NiPdRh4Ti2 (Cmmm) by SCAN+rVV10 => N(E) within ~0.2 eV of EF 0.778 states/eV per atom
C5Si2TiV2 (P3m1), biaxial ε∥ = -0.5%, (0001) plane by PBEsol (remark: doubtful: the average over energy may be far from the value at the Fermi level itself, and can even change the other way) => N(E) within ~0.2 eV of EF 0.446 states/eV per atom
FeSi2 (Fm-3m), biaxial ε∥ = +1.5%, (111) plane by LDA => N(E) within ~0.2 eV of EF 0.849 states/eV per atom, average Fermi velocity 4.080 10⁵ m/s
Co2FeNi (I-4m2), biaxial ε∥ = -0.8%, (001) plane by PBEsol => N(E) within ~0.2 eV of EF 0.856 states/eV per atom, average Fermi velocity 3.179 10⁵ m/s, spin polarization near the Fermi level -54.80 %, maximum local spin moment 2.541 Bohr magnetons, spin-orbit-induced magnetic anisotropy energy (positive for an easy axis) 0.044 meV atom⁻¹, MAE density (easy axis if positive) 0.673 MJ/m³